Simulation summary

When a neutral V_Mg center (next to 1 S and 3 Te) in Mg₂Zn₂S₃Te [P3m1] (32 atoms per supercell) is calculated with PBE0, the calculated ε(lowest unoccupied) − ε(highest occupied) is 0.000 eV.
When Sr3NiPtO6 [R-3c] is calculated with DFT-PBEsol, the calculated ε(lowest unoccupied) − ε(highest occupied) is 0.806 eV.
When a F_O center (site 1 of 3) in Mg₃MnO₄ [Pmmm] (substitution level 1/16) is calculated with B3LYP, the calculated ε(lowest unoccupied) − ε(highest occupied) is 0.000 eV.
When a Rh_S center (site 2 of 3) in titanium trisulphide (TiS₃) [P2₁/m] (substitution level 1/24) is calculated with rVV10, the calculated ε(lowest unoccupied) − ε(highest occupied) is 0.085 eV.